Relaxed structures from a DFT study of RhCl adsorbed on Al/Rh-terminated RhAl(110) precovered with 4.0 Cl per nm²

They can include metastable forms and reference structures, such as a clean host or a free molecule. Learned potentials proposed many of the starting structures, and made any amorphous part.

A slab (Al32Cl5Rh33), relaxed in rev-vdW-DF2 with the first 32 atoms held:
70
Lattice="10.3569 0 0 -3.4523 9.7646 0 0 0 22.5" pbc="T T F"
Rh 0.863 1.221 6
Al 3.452 1.221 6
Rh 6.042 1.221 6
Al 8.631 1.221 6
Al 0 3.662 6
Rh 2.589 3.662 6
Al 5.178 3.662 6
Rh 7.768 3.662 6
Rh -0.863 6.103 6
Al 1.726 6.103 6
Rh 4.315 6.103 6
Al 6.905 6.103 6
Al -1.726 8.544 6
Rh 0.863 8.544 6
Al 3.452 8.544 6
Rh 6.042 8.544 6
Al 0 0 8.114
Rh 2.589 0 8.114
Al 5.178 0 8.114
Rh 7.768 0 8.114
Rh -0.863 2.441 8.114
Al 1.726 2.441 8.114
Rh 4.315 2.441 8.114
Al 6.905 2.441 8.114
Al -1.726 4.882 8.114
Rh 0.863 4.882 8.114
Al 3.452 4.882 8.114
Rh 6.042 4.882 8.114
Rh -2.589 7.324 8.114
Al 0 7.324 8.114
Rh 2.589 7.324 8.114
Al 5.179 7.324 8.114
Rh 0.861 1.23 10.208
Al 3.45 1.219 10.207
Rh 6.048 1.208 10.21
Rh 2.586 3.667 10.204
Rh 7.78 3.65 10.211
Rh -0.853 6.093 10.183
Al 1.736 6.101 10.204
Rh 4.333 6.093 10.212
Al 6.909 6.095 10.238
Al -1.717 8.546 10.248
Al 3.446 8.54 10.234
Rh 6.036 8.542 10.184
Rh 0.864 8.55 10.189
Al 8.64 1.22 10.27
Al -0.008 3.653 10.275
Al 5.199 3.658 10.262
Rh 4.303 2.362 12.22
Rh 0.881 4.971 12.243
Rh -2.561 7.325 12.232
Rh 2.551 7.293 12.204
Rh 2.667 0.011 12.263
Al 3.567 4.802 12.35
Rh 6.118 4.902 12.309
Al -3.413 9.723 12.35
Rh 4.382 9.658 12.256
Rh -0.808 2.369 12.361
Al 6.821 2.394 12.359
Al 1.675 2.495 12.367
Al -1.621 4.946 12.368
Al 5.17 7.324 12.405
Al -0.032 7.384 12.379
Al 1.757 9.725 12.469
Rh 7.867 3.598 14.052
Cl 2.761 1.715 14.267
Cl 2.446 5.471 14.26
Cl 5.914 6.348 14.385
Cl 2.997 9.752 14.412
Cl -0.719 2.264 14.856

A slab (Al32Cl5Rh33), relaxed in rev-vdW-DF2 with the first 32 atoms held:
70
Lattice="10.3569 0 0 -3.4523 9.7646 0 0 0 22.5" pbc="T T F"
Rh 0.863 1.221 6
Al 3.452 1.221 6
Rh 6.042 1.221 6
Al 8.631 1.221 6
Al 0 3.662 6
Rh 2.589 3.662 6
Al 5.178 3.662 6
Rh 7.768 3.662 6
Rh -0.863 6.103 6
Al 1.726 6.103 6
Rh 4.315 6.103 6
Al 6.905 6.103 6
Al -1.726 8.544 6
Rh 0.863 8.544 6
Al 3.452 8.544 6
Rh 6.042 8.544 6
Al 0 0 8.114
Rh 2.589 0 8.114
Al 5.178 0 8.114
Rh 7.768 0 8.114
Rh -0.863 2.441 8.114
Al 1.726 2.441 8.114
Rh 4.315 2.441 8.114
Al 6.905 2.441 8.114
Al -1.726 4.882 8.114
Rh 0.863 4.882 8.114
Al 3.452 4.882 8.114
Rh 6.042 4.882 8.114
Rh -2.589 7.324 8.114
Al 0 7.324 8.114
Rh 2.589 7.324 8.114
Al 5.179 7.324 8.114
Rh 0.889 1.215 10.183
Al 3.46 1.213 10.232
Rh 6.062 1.22 10.204
Al 8.64 1.22 10.2
Al 0.001 3.648 10.236
Rh 2.582 3.658 10.185
Al 5.184 3.666 10.248
Rh 7.763 3.658 10.212
Rh -0.85 6.084 10.213
Rh 4.316 6.112 10.212
Al 6.906 6.1 10.207
Rh 0.883 8.53 10.206
Rh 6.034 8.538 10.176
Al 1.743 6.098 10.275
Al -1.704 8.538 10.258
Al 3.456 8.529 10.277
Rh 7.908 0.005 12.237
Rh -0.805 2.34 12.2
Rh 4.34 2.432 12.222
Rh 7.767 7.259 12.216
Rh 2.669 0.004 12.293
Al 5.294 0.047 12.328
Rh 0.939 4.763 12.262
Al 3.496 4.835 12.343
Rh 6.128 4.899 12.258
Al -3.354 9.705 12.298
Al -1.693 4.833 12.423
Al -0.062 7.267 12.363
Rh 2.652 7.253 12.369
Al 5.153 7.374 12.431
Al 1.723 2.41 12.469
Al 6.854 2.518 12.47
Rh 0.962 8.515 14.049
Cl 7.886 1.583 14.306
Cl 6.219 6.492 14.301
Cl 2.447 1.364 14.434
Cl -0.488 4.897 14.381
Cl 2.746 7.214 14.862

A slab (Al32Cl5Rh33), relaxed in rev-vdW-DF2 with the first 32 atoms held:
70
Lattice="10.3569 0 0 -3.4523 9.7646 0 0 0 22.5" pbc="T T F"
Rh 0.863 1.221 6
Al 3.452 1.221 6
Rh 6.042 1.221 6
Al 8.631 1.221 6
Al 0 3.662 6
Rh 2.589 3.662 6
Al 5.178 3.662 6
Rh 7.768 3.662 6
Rh -0.863 6.103 6
Al 1.726 6.103 6
Rh 4.315 6.103 6
Al 6.905 6.103 6
Al -1.726 8.544 6
Rh 0.863 8.544 6
Al 3.452 8.544 6
Rh 6.042 8.544 6
Al 0 0 8.114
Rh 2.589 0 8.114
Al 5.178 0 8.114
Rh 7.768 0 8.114
Rh -0.863 2.441 8.114
Al 1.726 2.441 8.114
Rh 4.315 2.441 8.114
Al 6.905 2.441 8.114
Al -1.726 4.882 8.114
Rh 0.863 4.882 8.114
Al 3.452 4.882 8.114
Rh 6.042 4.882 8.114
Rh -2.589 7.324 8.114
Al 0 7.324 8.114
Rh 2.589 7.324 8.114
Al 5.179 7.324 8.114
Rh 0.885 1.216 10.194
Rh 6.045 1.213 10.166
Al 8.649 1.222 10.218
Al 0.005 3.654 10.207
Rh 2.605 3.655 10.205
Al 5.186 3.662 10.204
Rh 7.779 3.669 10.179
Rh -0.867 6.099 10.209
Rh 4.309 6.106 10.235
Al 6.899 6.096 10.236
Rh 0.872 8.532 10.214
Rh 6.05 8.525 10.199
Al 3.46 1.209 10.256
Al 1.735 6.104 10.28
Al -1.711 8.541 10.263
Al 3.452 8.526 10.256
Rh 7.822 0.014 12.208
Rh -0.782 2.419 12.231
Rh 4.438 2.437 12.219
Rh 0.897 4.753 12.232
Rh 6.097 4.784 12.217
Al 0.022 0.007 12.331
Al 7.006 2.408 12.333
Rh -2.56 7.245 12.255
Rh -0.8 9.741 12.299
Al 5.279 0.067 12.354
Al 1.79 2.385 12.435
Al 3.396 4.89 12.422
Al 8.594 4.874 12.443
Al -0.031 7.224 12.379
Rh 2.671 7.283 12.372
Al 5.191 7.33 12.435
Rh 0.936 8.53 14.06
Cl -0.617 4.102 14.306
Cl 4.532 4.144 14.278
Cl 2.032 1.158 14.438
Cl 6.424 7.481 14.385
Cl 2.749 7.291 14.881

A slab (Al32Cl5Rh33), relaxed in rev-vdW-DF2 with the first 32 atoms held:
70
Lattice="10.3569 0 0 -3.4523 9.7646 0 0 0 22.5" pbc="T T F"
Rh 0.863 1.221 6
Al 3.452 1.221 6
Rh 6.042 1.221 6
Al 8.631 1.221 6
Al 0 3.662 6
Rh 2.589 3.662 6
Al 5.178 3.662 6
Rh 7.768 3.662 6
Rh -0.863 6.103 6
Al 1.726 6.103 6
Rh 4.315 6.103 6
Al 6.905 6.103 6
Al -1.726 8.544 6
Rh 0.863 8.544 6
Al 3.452 8.544 6
Rh 6.042 8.544 6
Al 0 0 8.114
Rh 2.589 0 8.114
Al 5.178 0 8.114
Rh 7.768 0 8.114
Rh -0.863 2.441 8.114
Al 1.726 2.441 8.114
Rh 4.315 2.441 8.114
Al 6.905 2.441 8.114
Al -1.726 4.882 8.114
Rh 0.863 4.882 8.114
Al 3.452 4.882 8.114
Rh 6.042 4.882 8.114
Rh -2.589 7.324 8.114
Al 0 7.324 8.114
Rh 2.589 7.324 8.114
Al 5.179 7.324 8.114
Rh 0.853 1.228 10.217
Al 3.446 1.22 10.206
Rh 6.045 1.217 10.193
Al 8.635 1.23 10.243
Rh 2.59 3.659 10.209
Rh 7.759 3.66 10.206
Rh -0.853 6.104 10.175
Al 1.734 6.101 10.204
Rh 4.319 6.099 10.214
Al 6.9 6.096 10.229
Rh 0.862 8.545 10.178
Rh 6.038 8.547 10.209
Al -0.015 3.664 10.271
Al 5.195 3.653 10.272
Al -1.722 8.547 10.25
Al 3.445 8.546 10.25
Rh 4.287 2.342 12.25
Rh 0.901 4.973 12.246
Rh -2.579 7.299 12.227
Rh 2.505 7.304 12.247
Rh 2.673 0.02 12.255
Rh 7.748 0.047 12.258
Rh 9.464 2.433 12.29
Al 3.576 4.8 12.349
Rh 6.107 4.89 12.285
Al 1.611 2.513 12.374
Al -1.579 4.981 12.362
Al -0.056 7.392 12.385
Al 5.097 7.37 12.353
Al -3.367 9.726 12.386
Al 1.786 9.701 12.383
Al 6.774 2.377 12.46
Rh 7.874 3.706 14.051
Cl 2.514 5.593 14.244
Cl 9.292 0.256 14.316
Cl 2.697 1.729 14.264
Cl 6.065 6.565 14.277
Cl 8.916 3.349 16.002

A slab (Al32Cl4Rh32), relaxed in rev-vdW-DF2 with the first 32 atoms held:
68
Lattice="10.3569 0 0 -3.4523 9.7646 0 0 0 22.5" pbc="T T F"
Rh 0.863 1.221 6
Al 3.452 1.221 6
Rh 6.042 1.221 6
Al 8.631 1.221 6
Al 0 3.662 6
Rh 2.589 3.662 6
Al 5.178 3.662 6
Rh 7.768 3.662 6
Rh -0.863 6.103 6
Al 1.726 6.103 6
Rh 4.315 6.103 6
Al 6.905 6.103 6
Al -1.726 8.544 6
Rh 0.863 8.544 6
Al 3.452 8.544 6
Rh 6.042 8.544 6
Al 0 0 8.114
Rh 2.589 0 8.114
Al 5.178 0 8.114
Rh 7.768 0 8.114
Rh -0.863 2.441 8.114
Al 1.726 2.441 8.114
Rh 4.315 2.441 8.114
Al 6.905 2.441 8.114
Al -1.726 4.882 8.114
Rh 0.863 4.882 8.114
Al 3.452 4.882 8.114
Rh 6.042 4.882 8.114
Rh -2.589 7.324 8.114
Al 0 7.324 8.114
Rh 2.589 7.324 8.114
Al 5.179 7.324 8.114
Rh 0.894 1.211 10.192
Al 3.464 1.22 10.222
Rh 6.055 1.229 10.202
Al 8.635 1.215 10.209
Al 0 3.652 10.243
Rh 2.587 3.662 10.203
Rh 7.764 3.657 10.213
Rh -0.856 6.087 10.208
Al 1.73 6.096 10.231
Rh 4.328 6.104 10.204
Al 6.906 6.104 10.219
Rh 0.865 8.543 10.173
Al 3.458 8.545 10.246
Rh 6.029 8.536 10.189
Al 5.182 3.664 10.272
Al -1.713 8.531 10.256
Rh -0.802 2.33 12.211
Rh -2.567 7.27 12.229
Rh 2.582 7.3 12.236
Rh 4.345 2.358 12.258
Rh 0.951 4.811 12.266
Rh 6.14 4.9 12.267
Al -3.353 9.693 12.317
Rh -0.735 9.741 12.274
Al 1.831 9.717 12.34
Rh 4.418 9.761 12.263
Al -1.665 4.838 12.423
Al 3.501 4.853 12.363
Al -0.005 7.316 12.38
Al 1.7 2.44 12.452
Al 6.845 2.503 12.463
Al 5.114 7.372 12.489
Cl 2.78 1.614 14.335
Cl 7.995 1.652 14.294
Cl 6.205 6.48 14.339
Cl -0.403 5.145 14.383
